Computed values

Task: estimate the HSE06-D3(BJ)//r²SCAN+rVV10 result for the reaction Hf* + F* + SiCl4(g) → HfCl* + SiFCl3(g) at a top Hf atom (originally bonded to 6 F; already out on the surface, 6.3 Å from its lattice site) on fluorinated monoclinic HfO2(-111), with 18.3 F per nm² (in a rebuilt form of the surface, 1.31 nm² cell) (remark: not checked against measurements; the surface has many rebuilt forms, and lower ones may exist; the surface is metastable, as it has a lower form).
Answer: ΔE_rxn for the ligand-uptake step -0.31 eV